* tetragonal Sc2TiNbGe2(001) (P-4m2, tetragonal), 14.6 Å slab: r2SCAN+SOC surface energy per unit area 1.0 J/m2